formula	case	theory	density of states within about 0.2 eV of the Fermi energy [states/eV per atom]	E_strained − E_unstrained [meV/atom]	uniaxial stress (tension positive) [GPa]
D022 NbGa3	[001] axis strained by +1.6%, remaining dimensions unchanged	HSE06	0.103	3.458	4.332